Calculated properties

Within PBE0-D3(BJ), the gas-phase reaction Te(OiPr)2 → Te(OiPr) + OiPr is found to have a reactant Te-O distance to the leaving group of 1.943 Å, a total Mayer-Wiberg bond order to the leaving ligand of 0.82, a relaxed force constant (1/compliance constant) of the scissile bond of 323 N/m, a Bader charge of the leaving ligand in the reactant of -0.56 e and a vertical bond dissociation energy, electronic energy only of 259 kJ mol⁻¹.